RbIrS₂ (No. 160) by r2SCAN meta-GGA => E_form -0.83 eV atom⁻¹
Li₂Ba₃TaO₆ (No. 164) by r2SCAN meta-GGA => NN Li–O separation 1.88 angstrom, NN Ta–O separation 2.00 angstrom, NN Ba–O separation 2.80 angstrom